We ran SevenNet-l3i5 (machine-learned potential) on ZrCuGe [P4/nmm] and found that its G_Hill is 47.33 GPa, its Young's modulus E in the Hill approximation is 127.5 GPa, its C11 is 179.1 GPa, its C12 is 103.8 GPa, its C13 is 120.6 GPa and its C33 is 220.4 GPa.
When TiNb2Mo3 [Cmmm] is calculated with PET-OMat-S (machine-learned potential), the G_Hill is 45.27 GPa, the Young's modulus E in the Hill approximation is 126.0 GPa, the Poisson's ratio from the Hill-averaged bulk and shear moduli is 0.392, the isotropic aggregate VP is 5.422 km s⁻¹, the polycrystalline transverse sound velocity is 2.283 km s⁻¹ and the elastic Debye temperature θD is 301.2 K.
When rock-salt RbI is calculated with PBEsol, the G_Hill is 5.26 GPa, the Young's modulus E in the Hill approximation is 13.62 GPa, the C11 is 27.36 GPa, the C12 is 2.91 GPa, the C44 is 2.75 GPa and the Poisson's ratio from the Hill-averaged bulk and shear moduli is 0.295. In experiments on it, the shear modulus is 4.9 GPa (polycrystal, 298 K), the Young's modulus is 13 GPa (polycrystal, 298 K), the C11 is 25.8 GPa (295 K), the C12 is 3.776 GPa (NaCl type, single crystal, 298 K), the C44 is 2.79 GPa (cubic, single crystal, 260 K) and the Poisson's ratio is 0.303 (rock salt, 298 K, Hill average of measured single-crystal constants, ultrasonic pulse).
We ran GAM on ordered In0.75Al0.25As0.5Sb0.5 [P3m1] and found that its G_Hill is 21.76 GPa, its Young's modulus E in the Hill approximation is 54.56 GPa, its C11 is 66.34 GPa, its C12 is 25.29 GPa, its C13 is 16.40 GPa and its C33 is 83.68 GPa.